We ran r2SCAN on HSE06 geometries on the fluorine-scandium pair (FO–ScHf) in hafnia (space group Pca2$_{1}$, orthorhombic) (charge -1, spin 1/2, on the O site with 3 Hf at a mean 2.10 Å, about C1 symmetry, nucleus: Hf with 7 O at 2.04 to 2.26 Å, 3.25 Å from the atom with the most spin) (remark: this charge is never the stable one; the electron may be partly the host's own) and found that its spin density integrated over the atom's Voronoi cell is 0.225 electrons.